Q: What does HSE06 ΔSCF give for an O atom (bonded to 3 Si at 1.72 to 1.84 Å; 4.8 Å from the defect's centre; 5.9 Å into the amorphous SiO2 from the other interface) at an O vacancy (charge +2; 4.6 Å into the amorphous SiO2 from the interface) in a stack of 4H-SiC(1-100)/SiO2 interface structure (remark: atoms' shifts narrowly missed their lab check; one small model of the interface; atoms move off their sites; not converged with the cell's size)?
A: The O 1s core-electron binding energy shift (ΔCEBE), zeroed at the interior average of the amorphous SiO2 film without the defect is 3.00 eV.

Task: estimate the HSE06 ΔSCF on r²SCAN geometries result for Sc on Si's site next to interstitial O in 4H-SiC (space group P63mc) (4H polytype, charge -3, on the Si site with 4 C at 1.88 to 1.89 Å, atom: O with 3 Si at 1.76 to 1.78 Å, 1 Sc at 1.98 Å and 2 C at 2.29 Å, part of the defect) (remark: such values missed their lab check).
Answer: ΔE_B(O 1s) relative to O_C (q = +2) -5.28 eV

Task: estimate the r²SCAN ΔSCF on r²SCAN+rVV10 geometries result for an O atom (in HO2; bonded to O, and to 3 La of the surface) of the adsorbed product of the step OH* + H2O2 → OOH* + H2O on (0001)-oriented hexagonal La2O3 with a hydroxylated surface carrying 10.0 OH sites per nm² (adsorbed at a surface density of 0.83 × 10¹⁴ per cm²) (remark: not checked against measurements; one of several forms of this termination; the surface is metastable, as it has a lower form; the product may have lower forms; a little less sure, as it converged slowly).
Answer: O 1s binding energy shift relative to the O atom bonded to H and O in gas-phase H2O2 -5.68 eV and final-state contribution to the O 1s core-level shift vs. gas-phase H2O2 O bonded to H and O -3.09 eV

Task: estimate the r²SCAN ΔSCF on HSE06 geometries result for an O atom (bonded to 2 Si at 1.61 to 1.63 Å with an angle of 149°; 3.4 Å from the defect's centre; 1.4 Å into the amorphous SiO2 from the interface) at an O vacancy (charge 0; 4.6 Å into the amorphous SiO2 from the interface) in a stack of (001)-oriented monoclinic HfO2 on amorphous SiO2 (remark: atoms' shifts narrowly missed their lab check; one small model of the interface).
Answer: O 1s chemical shift relative to the same atom in the absence of the defect 0.01 eV

Task: estimate the r²SCAN ΔSCF on HSE06 geometries result for an O atom (bonded to 1 H at 0.97 Å, 1 Ga at 1.94 Å, 1 Zn at 2.06 Å and 1 In at 2.29 Å; bonded to the added H; 5.5 Å into the amorphous InGaZnO4 from the interface) at an O vacancy with added 2 H (charge +2; 5.1 Å into the amorphous InGaZnO4 from the interface) in a stack of amorphous InGaZnO4 with an amorphous HfO2 overlayer (remark: atoms' shifts narrowly missed their lab check; one small model of the interface; includes a wider rearrangement of the stack; the passivant doesn't stay bonded at the defect).
Answer: O 1s chemical shift relative to the same atom in the absence of the defect 2.57 eV

Q: What does r²SCAN ΔSCF on HSE06 geometries give for an O atom (bonded to 2 Zr at 2.05 to 2.15 Å and 1 Hf at 2.21 Å; 1.5 Å from the defect's centre; 3.2 Å into the amorphous Hf0.5Zr0.5O2 from the interface) at an O vacancy (charge +2; 2.7 Å into the amorphous Hf0.5Zr0.5O2 from the interface) in a stack of amorphous SiO2 with an amorphous Hf0.5Zr0.5O2 overlayer (remark: atoms' shifts narrowly missed their lab check; one small model of the interface; includes a wider rearrangement of the stack; atoms move off their sites)?
A: The O 1s core-electron binding energy shift (ΔCEBE), zeroed at the interior average of the amorphous Hf0.5Zr0.5O2 film without the defect is 0.46 eV.

Task: estimate the r²SCAN ΔSCF result for the Sc_Hf-Zr_Hf associate in m-HfO2 (charge -1, atom: O with 1 Zr at 2.02 Å, 1 Sc at 2.07 Å and 1 Hf at 2.10 Å, 2.0 Å from the defect) (remark: such values missed their lab check).
Answer: O 1s BE shift referenced to the same crystallographic site in the pristine host -0.55 eV, O 1s binding energy minus its site-averaged value in the defect-free lattice -0.79 eV, O 1s BE shift due to initial-state effects, relative to the same lattice site in the pristine bulk -0.44 eV and final-state contribution to the O 1s core-level shift relative to the same site in the perfect crystal -0.11 eV

Q: What does HSE06 ΔSCF on r²SCAN geometries give for an O atom (of a hydroxyl; neighbours Ga at 1.92 Å (which has 5 O), Ga at 1.95 Å (4 O); H at 0.989 Å; 0.99 Å from the defect) at interstitial H (charge +1; as a hydroxyl; nearest metals Ga at 2.4 Å, Ga at 2.4 Å, Ga at 2.4 Å, Ga at 2.5 Å and Ga at 2.9 Å) in amorphous Ga-Zn oxide (Ga:Zn = 5:1) (remark: a learned potential made the glass; without the cell's charged background, about 0.2 eV higher per unit of positive charge)?
A: The O 1s core-level binding energy shift relative to the O average in the defect-free film is 1.66 eV.

Q: What does r²SCAN ΔSCF on HSE06 geometries give for an O atom (bonded to 1 H at 1.00 Å and 3 In at 2.23 to 2.33 Å; bonded to the added H; 5.8 Å into the amorphous In3GaZn2O8 from the interface) at an O vacancy with added 2 H (charge +4; 6.8 Å into the amorphous In3GaZn2O8 from the interface) in a stack of amorphous In3GaZn2O8 with an amorphous Al2O3 overlayer (remark: atoms' shifts narrowly missed their lab check; one small model of the interface; includes a wider rearrangement of the stack; an unsure alignment; the passivant doesn't stay bonded at the defect; the defect has rebonded away from its first site)?
A: The O 1s core-electron binding energy shift (ΔCEBE), zeroed at the interior average of the amorphous In3GaZn2O8 film without the defect is 1.70 eV.

Task: estimate the PBEsol ΔSCF on HSE06 geometries result for an O atom (bonded to 2 Si at 1.60 to 1.75 Å with an angle of 160°; 3.3 Å from the defect's centre; 0.1 Å into the Si from the Si/SiO2 interface at the channel's upper face) at interstitial H (charge -1; 0.9 Å into the Si from the Si/SiO2 interface at the channel's upper face) in a stack of HfO2 on SiO2/Si(001) (remark: atoms' shifts narrowly missed their lab check; one small model of the interface; includes this model's interface dipole).
Answer: O 1s core-electron binding energy (CEBE) minus its mean inside the amorphous SiO2 on the channel's top face without the defect -2.22 eV, ground-state part of the O 1s core-level binding-energy shift vs. the average line in defect-free a-SiO2 on the channel's upper face -1.00 eV and final-state contribution to the O 1s core-level shift, referenced to the mean line in the defect-free amorphous SiO2 on the channel's upper face -1.22 eV

Task: estimate the r²SCAN ΔSCF result for an O atom (of a hydroxyl; neighbours Ga at 1.93 Å (which has 4 O), Ga at 1.98 Å (5 O); H at 1.003 Å; 1.0 Å from the defect) at interstitial H (charge +1; as a hydroxyl; nearest metals Ga at 2.3 Å, Ga at 2.4 Å, Ga at 2.7 Å, Ga at 3.0 Å and Ga at 3.0 Å) in a-InGaZnO (In:Ga:Zn = 1:4:1) (remark: a learned potential made the glass; without the cell's charged background, about 0.2 eV higher per unit of positive charge).
Answer: O 1s core-level binding energy shift relative to the O average in the defect-free film 1.25 eV

Q: What does HSE06 ΔSCF give for an O atom (bonded to 1 H at 0.99 Å, 1 Al at 1.79 Å and 1 Ga at 2.04 Å; bonded to the added H; 0.8 Å into the amorphous InGa3Zn2O8 from the interface) at interstitial H (charge +1; 1.6 Å into the amorphous InGa3Zn2O8 from the interface) in a stack of amorphous InGa3Zn2O8 with an amorphous Al2O3 overlayer (remark: atoms' shifts narrowly missed their lab check; one small model of the interface)?
A: The O 1s core-electron binding energy shift (ΔCEBE), zeroed at the interior average of the amorphous InGa3Zn2O8 film without the defect is 1.44 eV.

Q: What does HSE06 ΔSCF on r²SCAN geometries give for an O atom (neighbours In at 2.05 Å (which has 5 O), Zn at 2.05 Å (4 O), In at 2.08 Å (5 O); 2.72 Å from the defect) at an O vacancy with one H 3.7 Å away (charge -1; as H on metal; the missing O was bonded to 1 In and 2 Zn; the metals nearest to the vacant site are Zn at 1.7 Å, In at 1.8 Å, Zn at 1.8 Å, Zn at 3.0 Å and In at 3.4 Å) in amorphous In-Zn oxide (In:Zn = 2:1) (remark: not checked against measurements; a learned potential made the glass; it may ionize in a larger cell; metals trap two of the electrons, and in HSE06 such forms are almost never as stable as charge +1; without the cell's charged background, about 0.2 eV higher per unit of positive charge)?
A: The O 1s core-level binding energy shift relative to the O average in the defect-free film is -0.32 eV.

Task: estimate the r²SCAN ΔSCF on HSE06 geometries result for an O atom (bonded to 1 P at 1.64 Å and 1 Si at 1.64 Å with an angle of 152°; bonded to the added P; 0.7 Å into the Si from the interface) at a Si dangling bond (backed by two Si and one O) with P in place of the Si (charge 0; 1.1 Å into the Si from the interface) in a stack of SiO2 on Si(001) (remark: atoms' shifts narrowly missed their lab check; one small model of the interface; includes this model's interface dipole).
Answer: O 1s core-electron binding energy shift (ΔCEBE), zeroed at the interior average of the amorphous SiO2 film without the defect -1.26 eV

Q: What does PBEsol ΔSCF on r²SCAN+rVV10 geometries give for an O atom (in CO2; bonded to C) of reacted CO2 (inserted into a surface Si-Si bond) on Si(100)-(2×1), with one NH2 and one H on each dimer, and every NH2 on the same side of the row (coverage 0.85 per nm²) (remark: not checked against measurements; other products may be lower; less sure, as electrons probably drifted into a level that the hole pulls down)?
A: The O 1s core-electron binding energy shift (ΔCEBE) relative to O bound to C in an isolated CO2 molecule is -6.14 eV.

Task: estimate the HSE06 ΔSCF on r²SCAN+rVV10 geometries result for an O atom (bonded to C; one of 5 alike) of intact adsorbed dicobalt hexacarbonyl tert-butylacetylene on InGaZnO4 (amorphous, bare surface) (adsorbed at a surface density of 0.86 × 10¹⁴ per cm²) (remark: not checked against measurements; one small patch, and a learned potential made the glass; less sure, as electrons probably drifted into a level that the hole pulls down).
Answer: core-level O 1s binding-energy shift (relative to O bonded to C in gaseous CCTBA) -0.07 eV